DFT results

W2KrS4 (P-6m2) by HSE06 hybrid DFT → computed smallest direct gap 2.32 eV
LiBF4 (I4_1/a) by HSE06 hybrid DFT → computed smallest direct gap 11.23 eV
LiBH4 (P6_3mc) by HSE06 hybrid DFT → computed smallest direct gap 8.14 eV
BaPH (R3m) by HSE06 hybrid DFT → computed smallest direct gap 1.97 eV
BiSbO3 (P2_1/c) by r2SCAN+rVV10 → computed smallest direct gap 2.83 eV
ZrI2 (Pnma) by vdW-DF3-opt2 → computed smallest direct gap 0.23 eV [experiment: ZrI2 (α (β-MoTe2 type), P21/m): band gap 0.1 eV (approximate, electrical)]
Zn2P2Se6 (P-31m) by HSE06 hybrid DFT → computed smallest direct gap 2.16 eV
TlSbS2 (P2_1/m) by HSE06 hybrid DFT → computed smallest direct gap 1.67 eV, density ρ 5.95 g/cm^3 [experiment: TlSbS2 (P-1): smallest direct gap 1.69 eV (300 K, reflectivity); TlSbS2 (weissbergite, P-1): density 5.79 g/cm³]
RbUO3Cl (C2/m) by HSE06 hybrid DFT → computed smallest direct gap 3.82 eV
GeCl4 (I-43m) by HSE06 hybrid DFT → computed smallest direct gap 5.82 eV
SnCaK2Cl6 (Fm-3m) by HSE06 hybrid DFT → computed smallest direct gap 4.37 eV
TcAgO4 (Pmn2_1) by r2SCAN meta-GGA → computed smallest direct gap 2.25 eV